Calculated properties

MgHg4STe4 (I-4m2), +0.75% biaxial strain in the (001) plane; PBEsol; atomic volume 32.4 Å^3/atom
MgLaCo2P2 (P-3m1); r2SCAN (remark: without LO-TO splitting); maximum zone-center phonon frequency (no LO-TO splitting) 401 cm^-1
MgSiO3 (R32); WC; orientationally averaged effective hole mass (harmonic average) 2.732 m_e
ZrRu2Zn (P4/mmm); SevenNet-0 (machine-learned potential); polycrystalline shear modulus in the Voigt-Reuss-Hill approximation 32.08 GPa; E_VRH 90.06 GPa; elastic tensor component C11 200.1 GPa; elastic tensor component C12 130.8 GPa; elastic tensor component C13 131.8 GPa; elastic tensor component C33 214.3 GPa